Calculated properties

## anosovite-type tantalum(V) nitride, Ta-site Cd, on the 8f site with 6 N neighbours at a mean 2.09 Å
DFT-HSE06 results
remark: this charge state isn't settled
shortest Cd–N bond length, q = +3: 2.10 Å
cadmium displacement from the lattice site in the +3 charge state: 0.17 Å
shortest Cd–N bond length, q = +1: 2.07 Å
cadmium displacement from the lattice site in the +1 charge state: 0.07 Å
shortest Cd–N bond length, q = 0: 2.07 Å
cadmium displacement from the lattice site in the 0 charge state: 0.05 Å